Computed values

When the reaction H(g) + Cl* → HCl(g) (abstraction by a radical) at a surface C atom on otherwise H-covered 4H-SiC(000-1) (H adsorbed on a neighbouring C atom, 0.98 nm² slab cell) is calculated with r2SCAN+rVV10, the ΔE_ZPE of the intrinsic activation barrier (adsorbed state → TS) is -0.01 eV, the ΔE_ZPE of the TS with respect to the separated reactants is 0.00 eV, the zero-point correction to E_ads before reaction is 0.01 eV and the zero-point correction to ΔE_rxn, from the separated reactants to the separated products is 0.14 eV. We ran r2SCAN+rVV10//rev-vdW-DF2 on CH3Cl on the Al-terminated (001) surface of θ-phase CuAl2 (remark: the same calculation in rev-vdW-DF2 missed its lab check on binding energies) and found that its adsorption Gibbs free energy ΔG_ads(T, p) at T = 200 °C and p = 10 Pa, harmonic approximation is 0.68 eV, its adsorption Gibbs free energy ΔG_ads(T, p) at T = 300 °C and p = 10 Pa, harmonic approximation is 0.88 eV and its adsorption Gibbs free energy ΔG_ads(T, p) at T = 400 °C and p = 10 Pa, harmonic approximation is 1.08 eV. When interstitial Cl in amorphous InGaZnO4 (cooled at 270 K/ps) (at a site where it rests at charge -1 as a chloride ion, with Cl bonded to In at 2.48 Å, In at 2.90 Å, Fermi level at the conduction band minimum, against ½Cl2) is calculated with HISS (remark: a learned potential made the glass; not checked against measurements; one site in one model), the energy of formation for charge state -1 is -2.09 eV. When an unsupported 8-cation-layer ZrO2 (001) slab cleaved from the centrosymmetric orthorhombic Pbcn phase (indexed with a = 5.0 Å, b = 5.6 Å, c = 5.2 Å, no adsorbates) is calculated with one-shot HSE06 on r2SCAN+rVV10 orbitals and geometries (remark: not checked against measurements; the Pbcn crystal isn't quite a minimum; the film left that phase as it relaxed, and what it became depends on the search; the k-mesh can miss a band edge), the ionization energy averaged over both surfaces is 8.41 eV, the Eea averaged over the two sides is 3.27 eV and the calculated band gap (counting any surface states) is 5.14 eV. We ran r2SCAN-D4//ωB97X-D3(BJ) on the gas-phase dissociative ionization e⁻ + WF5(OiPr) → WF5 + OiPr⁺ (rearranged) + 2 e⁻ (remark: not checked against measurements) and found that its thermochemical onset at 0 K is 9.90 eV. When heavily doped SiGe (F-43m) with 3.7% substitution of Ge by P ([P] = 8.7×10²⁰ cm⁻³) (long-range-ordered alloy, periodic impurities in the neutral charge state, lattice vectors from r2SCAN before doping, defect point group -43m) is calculated with r2SCAN (remark: not checked against measurements), the mean nearest-neighbour distance of phosphorus is 2.365 angstrom, the off-site displacement of the phosphorus atom is 0.00 angstrom and the mean bond distance between the atom to be replaced and its first neighbours in the perfect host crystal is 2.402 angstrom. We ran rev-vdW-DF2//r2SCAN+rVV10 on the reaction MoCp2H2 → C10H11Mo* + H* (by C-H scission; MoCp2H2 = bis(cyclopentadienyl)dihydridomolybdenum) at a full inhibitor layer of acetylacetone (enol) (bound by Hacac → C5H7O2* + ½ H2; 3.3 per nm²), less one molecule per cell, on bare Mo(110) (1.54 nm² cell) (remark: not checked against measurements) and found that its reaction energy to the adsorbed products, relative to the separated reactants is 1.02 eV. We ran a collision-limit estimate on ωB97M-V//PBE0-D3(BJ) on the gas-phase reaction NbF5(NCMe) → NbF5 + MeCN (NCMe: acetonitrile) (remark: not checked against measurements) and found that its log10 of an upper bound on the high-pressure rate constant in s⁻¹ at 200 °C is 8.7, its log10 of an upper bound on the high-pressure rate constant in s⁻¹ at 300 °C is 10.2 and its log10 of an upper bound on the high-pressure rate constant in s⁻¹ at 400 °C is 11.3.